crystal, space group, functional, ΔH_f [eV/atom]
LiSrBS3, Pnma, r²SCAN, -1.45
Ba8Sr7Bi8ZnIn8O48, P1, B3LYP, -1.94
strontium protactinium fluoride (Sr2PaF11), Ibam, r²SCAN, -3.51
intermetallic SrNiSn4, Cmcm, r2SCAN+rVV10, -0.35